DFT results

Within PET-OMat-S (machine-learned potential), orthorhombic C2MnTa (Amm2) is found to have a mean atomic volume of 9.6 A^3/atom.
Within r2SCAN+D3(BJ), trigonal S3Se4TeW4 (P3m1) (at a pressure of 0.5 GPa) is found to have a mean atomic volume of 19.9 A^3/atom.
monoclinic CoNi3Si4 (Pm) was studied in rSCAN, where its density of states within about 0.2 eV of the Fermi energy equals 0.256 states/eV per atom.
Within PBE, hexagonal AlGaIn2Se6 (P-6m2) is found to have a formation energy from the elements of -0.47 eV per atom.
rhombohedral ScAlO3 (scandium aluminate) (R32) was studied in MACE-MPA-0 (machine-learned potential), where its elastic stiffness constant C44 equals 88.81 GPa, its VRH Poisson's ratio equals 0.281, its polycrystalline P-wave velocity equals 9.112 km s⁻¹, its isotropic aggregate VS equals 5.029 km s⁻¹ and its θD from elastic constants equals 766.1 K. Experimentally, ScAlO3 (Pnma) has a longitudinal speed of sound of 9.25 km/s (polycrystal, bulk density 4.15 g/cm3) and a transverse speed of sound of 4.86 km/s (polycrystal, bulk density 4.15 g/cm3).
hexagonal Mo3Te8W (P-6m2) was studied in PBE, where its calculated electronic band gap equals 0.72 eV.
Within r²SCAN, cubic HfKLaNbO6 (F-43m) is found to have a density of states within about 0.2 eV of the Fermi energy of 0.262 states/eV per atom.
trigonal GaSbO4 (gallium antimonate) (P3121) was studied in MACE-MPA-0 (machine-learned potential), where its minimum optical phonon frequency ω_min at the Γ point (imaginary modes negative) equals 25.84 cm-1.